Computed values

Crystal; Symmetry; System; Theory; Volume per atom [A^3/atom]
ordered Cd0.8Zn0.2Se0.4Te0.6; R3m, No. 160; -; PBEsol; 30.5
B2PAs; Pmc21, No. 26; -1.2% biaxial strain in the (001) plane; GFN1-xTB (tight binding); 12.3